First-principles data

[r²SCAN with HSE06 band edges] M'-lutetium tantalate (P2/c), Lu-site vacancy, growth conditions giving the lowest defect formation energy (remark: further charges may be stable): energy of formation for net charge +3 with the electron chemical potential at the VBM = 3.06 eV, energy of formation for net charge +2 with the electron chemical potential at the VBM = 3.88 eV, energy of formation for net charge +1 with the electron chemical potential at the VBM = 5.15 eV, energy of formation for net charge 0 with the electron chemical potential at the VBM = 6.25 eV, energy of formation for net charge -1 with the electron chemical potential at the VBM = 7.66 eV, energy of formation for net charge -2 with the electron chemical potential at the VBM = 8.99 eV
[DD-RSH-CAM] CdZnTe2 (Cm), Te on Zn's site, site 2a at 0.75 0 0.42: trap level E_t − E_v (−/2−) = 1.42 eV, trap depth E_c − E_t (−/2−) = 0.86 eV
[r²SCAN with HSE06 band edges] aluminium vanadate (P-1), Cr at the vanadium position, on the 2i (0.48, 0.2, 0.38) site: no-phonon line energy for hole trapping by the defect in charge state 0 = 2.47 eV, lattice relaxation energy for hole capture by the 0 charge state = 0.97 eV, mean phonon energy of the q → q + 1 hole-capture transition with q = 0 = 92 meV, lower limit of the Huang-Rhys parameter for hole capture at q = 0 = 10.6, classical barrier height E_b for nonradiative h⁺ capture at q = 0 = 0.58 eV, peak photon energy emitted if hole capture by the 0 charge state is radiative = 1.50 eV
[HSE] YBiO4 (P2/c), (001) surface, ending in O over O and YBi, from the bulk band edges: IP = 7.9 eV
[r²SCAN+rVV10] orthorhombic CsPbBr3 (Pnma), (001) surface, ending in 2 Br over Br: surface relaxation Δz of the outer Br atoms (relative to the slab center, outward positive) = -0.15 Å
[r²SCAN+rVV10 with HSE06 band edges] In2GeSe (I-42d), interstitial H, in the growth that favours it most: formation energy ΔE_f with the Fermi level at the center of the bandgap = 1.04 eV
[r²SCAN+U] MnCrO4 (Cmcm), (112) surface, ending in O over O, O and CrO: surface relaxation Δz of the outer O atoms (relative to the slab center, outward positive) = 0.27 Å
[r²SCAN] ZrY₂CaO₆ (R3), self-trapped hole (STH): self-trapping energy = 0.76 eV, level position above the VBM = 2.03 eV, lattice distortion energy = 1.27 eV
[HSE] ThS2Cl2 (C2/m): calculated E_g (1L) = 3.39 eV
[r²SCAN] NbCa₂N₃ (C2/c), (110) slab, Ca-terminated, with N and Ca beneath, from the bulk band edges: IP = 2.2 eV
[DD-RSH-CAM] ordered In₀.₇₅Ga₀.₂₅N (Cm), H at an interstitial site: trap level E_t − E_v (+/0) = 0.98 eV, trap depth E_c − E_t (+/0) = 0.00 eV
[r²SCAN+U] manganese metasilicate (C2/c), (110) slab, O-terminated, with Mn beneath, from the bulk band edges: electron affinity χ = 3.2 eV
[PBE0] cubic Y2O3 (Ia-3), Ca on Y's site next to Ca on Y's site (remark: the host may rearrange around Ca_Y–Ca_Y(+1)): trap level E_t − E_v (+/0) = 0.77 eV
[r²SCAN+rVV10] ordered Mg₀.₅Zn₀.₅Se (P3m1), (10-10) slab, MgSe-terminated, with ZnSe beneath, from the bulk band edges: electron affinity χ = 3.6 eV
[r²SCAN+rVV10 with HSE06 band edges] bismuth oxyselenide (C2/c), Se-on-Bi antisite, growth conditions giving the lowest defect formation energy: energy of formation for net charge +1 with the electron chemical potential at the VBM = 0.46 eV, energy of formation for net charge -1 with the electron chemical potential at the VBM = 2.51 eV
[r²SCAN with HSE06 band edges] GaInZn₃O₆ (R3m): p-type limit of E_F − E_V = 1.72 eV, n-type doping limit below the CBM = -0.27 eV